Cs2LiSbI6 (Fm-3m), +1.5% biaxial strain in the (001) plane, other dimensions held by SevenNet-0 (machine-learned potential) -> E_strain 1.564 meV/atom, average in-plane stress (tensile positive) 0.353 GPa
orthorhombic KScZr2O6 (Amm2) by SevenNet-l3i5+D3(BJ) (machine-learned potential) -> ΔEf -3.04 eV per atom
RbKPtI6 (F-43m), +1.5% uniaxial strain along [111] by PBEsol -> E_strain 0.482 meV/atom, uniaxial tensile stress (negative in compression) 0.276 GPa
rhombohedral CaAl2TiO6 (R32) by GW (G0W0@PBE) -> calculated Eg 3.76 eV